Computed values

| Crystal | Symmetry | System | Method | Remark | Result |
|---|---|---|---|---|---|
| Σ3 (112)[1-10] symmetric tilt CSL boundary in CsCl-type NiAl with Al substituted by Ti | - | solute at the Al site with the most free volume, 1 atom per 0.80 nm² | r2SCAN meta-GGA | not checked against measurements | solute binding energy relative to a substitutional site in bulk NiAl, negative if bound 0.05 eV |
| PH2 bound to the (001) face of β-Mo2N terminated by both molybdenum and nitrogen | - | - | r2SCAN+rVV10//rev-vdW-DF2 | the same calculation in rev-vdW-DF2 missed its lab check; some starts fell apart, so it may be short-lived | formation energy referenced to gas-phase PH3 and H2 -1.86 eV |
| amorphous SiO2 surface bearing 4.1 OH groups per nm² | - | reaction O-H* + Hf(OtBu)4 → O-Hf(OtBu)3* + tBuOH (Hf(OtBu)4 = tetrakis(tert-butoxo)hafnium) at a full inhibitor layer of trimethoxy(propyl)silane (bound by Si(nPr)(OMe)3 + H* → SiC5H13O2* + CH4O; 2.8 per nm²), A = 1.45 nm², P = 10 Pa | transition-state theory on r2SCAN+rVV10 | not checked against measurements; from a constrained structure, not a true saddle; one patch of a glass that a learned potential made; the final products' energy is unknown; the slab has a lower form; with estimated vibrations | log10 of the site-normalised net rate (s⁻¹) at 150 °C, parallel reactions not considered -53.1; log10 of the site-normalised net rate (s⁻¹) at 250 °C, parallel reactions not considered -44.6; log10 of the site-normalised net rate (s⁻¹) at 350 °C, parallel reactions not considered -38.7 |
| reaction Ni(dmap)2(g) + 2 SiH2I2(g) → NiSi2(s) + 2 CH3N(CH3)CH2C(CH3)O(g) + H2(g) + 4 HI(g) | - | dmap: 1-dimethylamino-2-propoxide | CCSD(T) with measured sublimation enthalpies and rev-vdW-DF2's formation energy of the solid | - | enthalpy change of the reaction at 298 K 2.41 eV |
| isolated neutral Tc–Cd atom pair | - | most stable electronic state found | scalar-relativistic r2SCAN | - | HOMO energy at 0.8 Å -4.23 eV; HOMO energy at 0.9 Å -4.38 eV; HOMO energy at 1 Å -4.55 eV; HOMO energy at 1.1 Å -4.61 eV; HOMO energy at 1.2 Å -4.44 eV; HOMO energy at 1.3 Å -4.23 eV |
| amorphous 2:1:3 indium-gallium-zinc oxide | - | O atom (neighbours Zn at 1.93 Å (which has 4 O), Zn at 1.96 Å (4 O), Zn at 2.00 Å (4 O), In at 2.29 Å (5 O); 2.48 Å from the defect) at an O vacancy (charge +2; the missing O was bonded to 1 In, 1 Ga and 2 Zn; nearest metals Zn at 2.1 Å, Zn at 2.1 Å, In at 2.4 Å, Ga at 2.6 Å and In at 3.0 Å) | r2SCAN meta-GGA | not checked against measurements; a learned potential made the glass; without the cell's charged background, about 0.2 eV higher per unit of positive charge; with the core hole its sign may differ | initial-state ΔBE(O 1s) vs. the O mean in the defect-free film 0.48 eV; O 1s BE shift (initial state only, same atom, defective minus pristine) 0.49 eV |
| the gas-phase ligand exchange BCl3 + SiH(CH3)3 → BHCl2 + SiCl(CH3)3 | - | - | transition-state theory with Eckart tunneling on r2SCAN-D4//ωB97X-D3(BJ) | not checked against measurements | log10 of the bimolecular rate constant in cm³/(molecule·s) at 100 °C (high-pressure limit) -22.3; log10 of the bimolecular rate constant in cm³/(molecule·s) at 200 °C (high-pressure limit) -20.6; log10 of the bimolecular rate constant in cm³/(molecule·s) at 300 °C (high-pressure limit) -19.5; log10 of the bimolecular rate constant in cm³/(molecule·s) at 400 °C (high-pressure limit) -18.6 |
| bond scission of adsorbed AlHBr that gives AlH* and Br* on tungsten (110) | - | - | rev-vdW-DF2 | this method missed its lab check | barrier height from the adsorbed reactant to the transition state 0.24 eV |
| amorphous HfO2 and amorphous SiO2 between TiN(001) electrodes with 1.7 more O per nm² | - | model's 2 Hf atoms bonded to six O and one N in the amorphous HfO2 in a stack | PBEsol on r2SCAN geometries | atoms' shifts narrowly missed their lab check; one small model of the interface; the shift's zero is unsure by a few tenths of an eV; the frozen core made Hf's shifts 21% too large in test molecules | Hf 4f ΔBE (initial state, mean) vs. the a-HfO2 average at 3–5.5 Å from the metal -0.18 eV; minimum initial-state contribution to the Hf 4f binding-energy shift, measured from the mean line 3 to 5.5 Å into the amorphous HfO2 from the metal -0.41 eV; upper end of the range of initial-state Hf 4f XPS shifts relative to the mean line 3 to 5.5 Å away from the metal in amorphous HfO2 0.06 eV |
| rutile-phase TiO2 | - | (110) film clamped to the lattice of RuO2, space group Cmm2 | DFT (PBEsol) | not checked against measurements | elastic strain energy relative to the stress-free state 80.8 meV per formula unit; average in-plane stress (tensile positive) 2.8 GPa; in-plane epitaxial strain applied through basal lattice constant a (positive for tension) -2.77 %; in-plane lattice-mismatch strain via c (negative if compressive) 5.25 % |
| gas-phase SiHFClI fragmenting into SiFClI and atomic hydrogen | - | - | B2GP-PLYP-D3(BJ)//ωB97X-D3(BJ) | not checked against measurements | BDE at 0 K 3.76 eV |
| an extra Cu atom in amorphous Ru50Ta50 | - | relaxed from the largest voids, mean over sites | r2SCAN meta-GGA | a learned potential made the glass | QTAIM charge of Cu at the saddle point of the hop with the smallest migration barrier -0.45 e; V_Bader(Cu) at the lowest-barrier saddle point 13.5 Å³; local magnetic moment of Cu at the transition state of the lowest-barrier jump 0.0 μB; minimum Cu–neighbour separation at the saddle point of the most facile hop 2.41 Å |
| CdS | P63mc | inclusion of four cubically stacked layers on (0001), both faces together | PBEsol on r2SCAN geometries | - | electron potential-energy step across the fault, towards the cation face -0.136 eV |
| bixbyite indium oxide | - | V_In-N_O pair, +2 charge state, on the indium site with 6 oxygen neighbors between 2.13 and 2.23 Å | r2SCAN meta-GGA | such values missed their lab check, which had only other elements | initial-state ΔEB(In 3d), defective minus perfect crystal, for a single atom 3.1 Å from the defect centre (lower signed value of 2 site types there) 0.74 eV; In 3d BE(defective) − BE(pristine), initial state only, single atom, higher-valued of 2 kinds of site at 3.1 Å from the defect centre 1.16 eV; In 3d XPS binding energy shift from the pristine host (initial-state approximation, one atom 3.2 Å away from the defect center) 0.92 eV; In 3d XPS binding energy shift from the pristine host (initial-state approximation, one atom 3.6 Å away from the defect center) 1.08 eV; In 3d XPS binding energy shift from the pristine host (initial-state approximation, one atom 3.7 Å away from the defect center) 0.99 eV |
| gas-phase conversion of SiH(CH3)3 to CH3SiH(CH3)SiH3 via silylation by Si2H6 with release of SiH3CH3 | - | - | transition-state theory with Eckart tunneling on ωB97M-V//ωB97X-D3(BJ) | not checked against measurements | log10 of the bimolecular rate constant in cm³/(molecule·s) at 100 °C (high-pressure limit) -63.9; log10 of the bimolecular rate constant in cm³/(molecule·s) at 200 °C (high-pressure limit) -53.5; log10 of the bimolecular rate constant in cm³/(molecule·s) at 300 °C (high-pressure limit) -46.8; log10 of the bimolecular rate constant in cm³/(molecule·s) at 400 °C (high-pressure limit) -42.0 |
| isolated neutral C–Lu atom pair | - | lowest-lying state found, measured from the free-atom dissociation limit | scalar-relativistic CCSD(T) | not checked against measurements | V(r = 1.4 Å) 3.293 eV; V(r = 1.5 Å) 0.783 eV; V(r = 1.6 Å) -0.828 eV |
| single Sr adatom on free-standing monolayer h-BN with an H-terminated six-atom ring vacancy (6 rim atoms, one H each) | - | - | rev-vdW-DF2 on r2SCAN+rVV10 geometries | not checked against measurements | penetration barrier through the sheet from the landing site 1.81 eV |
| NH2/NH-terminated β-Si3N4(0001) with 6.0 NH2 nm⁻² and 6.0 NH nm⁻² | - | Cl atom (bonded to Ge; Cl-Ge 2.37 Å; one of 2 alike) of intact adsorbed GeCl4, at a coverage of 0.67/nm² | HSE06 ΔSCF on r2SCAN+rVV10 geometries | its lab check passed, but had no case like this; a bond of the surface opens | Cl 2p3/2 BE (vs. E_vac of the adsorbate-free surface, one-point calibration to experiment) 201.53 eV |
| wurtzite GaN doped with 41.7% Gd on the cation sites | - | σ = 0, single SQS configuration, Ga28Gd20N48 | r2SCAN+rVV10 | not checked against measurements | longitudinal bulk acoustic wave velocity along the c axis, open circuit 5.55 km s⁻¹ |
| isolated neutral Na–Cl atom pair | - | energies in the center-of-mass system, collision at zero impact parameter, lowest state found | scalar-relativistic Hartree-Fock | not checked against measurements | minimum internuclear distance at a collision energy of 1000 eV 0.3835 Å; minimum internuclear distance at a collision energy of 3000 eV 0.2339 Å |
| Hf(SiH3)3⁺ (rearranged structure) + SiH3⁻ ion-pair channel of electron collisions with Hf(SiH3)4 in the gas phase | - | - | CCSD(T)//ωB97X-D3(BJ) | not checked against measurements | reaction threshold energy from thermochemistry at 0 K 7.91 eV |
| amorphous 5:1:6 indium-gallium-zinc oxide | - | O atom (bonded to 2 In and 2 Zn; to 2 In and 1 Zn without the defect; 2.57 Å from the defect) at interstitial H (charge -1; as H on metal; nearest metals In at 1.9 Å, Zn at 1.9 Å, Zn at 3.0 Å, In at 3.1 Å and In at 3.3 Å) | HSE06 on r2SCAN geometries | such values missed their lab check; a learned potential made the glass; usually not the lowest form at this charge | ¹⁷O quadrupolar coupling constant C_Q 3.55 MHz |
| O diffusion into the Al-terminated Al3Ti(110) surface | - | 5.7 O/nm² (4/cell), weakest-bound adatom, surface → subsurface (≤ 2.15 Å deep), most stable site of each, rest on the surface | BEEF-vdW on rescaled rev-vdW-DF2 geometries | not checked against measurements; metastable, as a structure with another adatom moved lies lower; the saddle leads to a state with another adatom moved | energy barrier for the entire pathway, neglecting zero-point vibrational energy 0.62 eV |
| amorphous 4:1:1 indium-gallium-zinc oxide | - | O atom (bonded to 3 In and 1 Ga; 3.51 Å from the defect) at interstitial H (charge +1; as a hydroxyl; nearest metals In at 2.6 Å, Zn at 2.6 Å, In at 2.7 Å, In at 2.8 Å and Ga at 3.2 Å) | r2SCAN meta-GGA | such values missed their lab check; a learned potential made the glass | ¹⁷O quadrupolar coupling constant C_Q -2.82 MHz; EFG asymmetry parameter η 0.84 |
| gaseous Rh(O2CH)2 | - | name: bis(formato)rhodium | r2SCAN-D4//ωB97X-D3(BJ) | not checked against measurements | vertical ionization potential 8.96 eV; VEA 1.75 eV; adiabatic electron affinity 1.81 eV; vertical detachment energy of the anion 2.01 eV |
| otherwise H-covered 4H-SiC(000-1) | - | reaction H(g) + SiH3* → SiH2* + H2(g) (abstraction by a radical) at a surface C atom, a neighbouring C bears H, 0.98 nm² cell | HSE06-D3(BJ)//r2SCAN+rVV10 | not checked against measurements | pre-reaction adsorption energy (negative = energetically favorable) -0.05 eV; ΔE_rxn (separated reactants → separated products) -0.60 eV; reaction energy from isolated reactants to adsorbed products (before desorption) -0.68 eV; desorption energy of the gas-phase product 0.08 eV |
| aqueous conversion of [InF(OH)(H2O)4]⁺ (octahedral, singlet) to [InF(OH)(H2O)5]⁺ (pentagonal bipyramidal, singlet) | - | balanced with H2O(l) | r2SCAN-D4/SMD//B3LYP-D4 with no outer waters | not checked against measurements | standard Gibbs free energy change at 25 °C 10.0 kJ mol⁻¹ |
| gas-phase dissociation Y(iPr-fmd)2⁺ → Y(iPr-fmd) + iPr-fmd⁺ (rearranged) | - | iPr-fmd: N,N'-diisopropylformamidinato | ωB97M-V//ωB97X-D3(BJ) | not checked against measurements | dissociation energy (T = 0 K) 6.32 eV |
| O-vacancy defect near the Hf0.5Zr0.5O2(100) (orthorhombic)/SiO2 (amorphous) interface | - | distance from interface 2 into o-Hf0.5Zr0.5O2: 0.4 Å, site bonded to 1 hafnium and 1 zirconium atoms | HSE06 hybrid DFT | one site in one model; this method missed its lab check | trap energy above the o-Hf0.5Zr0.5O2 valence band maximum, +2/0 transition 4.59 eV; transition level below conduction band of orthorhombic Hf0.5Zr0.5O2 (+2/0) 0.97 eV; thermodynamic charge-state transition energy (+2/0) measured from the valence band top of amorphous SiO2 5.04 eV; separation between the amorphous SiO2 conduction-band edge and the +2/0 trap level, EC − Et 2.43 eV |
| (112)[1-10] STGB in rutile TiO2 | - | - | r2SCAN meta-GGA | from thin grains and few k-points, so it can be tenths of an eV off; may depend on the cell's size | highest occupied state energy referenced to the bulk valence-band maximum -0.10 eV; lowest unoccupied level measured from the bulk CBM 0.11 eV |
| Co substituting for Si at the asymmetric 61.9° grain boundary (1 -5 5)/(-7 -1 1) (Σ17) in fluorite CoSi2 | - | 7.93 antisite defects per nm², lowest-energy structure found | r2SCAN + Landauer transport | this method missed its lab check on pure metals' clean boundaries; includes any change in the boundary's own structure; a lower structure may exist; without spin, though a magnetic state lies lower; may not be converged | solute-induced increase in specific grain boundary resistance 0.44 fΩ m² |
| amorphous Al2O3 with 7.2 OH per nm² | - | reaction OH* + Hacac → acac* + H2O (Hacac = acetylacetone (enol)), 1.11 nm² cell | ωB97M-V//r2SCAN+rVV10 | not checked against measurements; one patch of a glass that a learned potential made; other bonds change too; the slab has a lower form | ΔE, separated reactants → adsorbed products -1.24 eV; ΔE_rxn (separated reactants → separated products) -0.36 eV; desorption energy of the gaseous by-product 0.88 eV |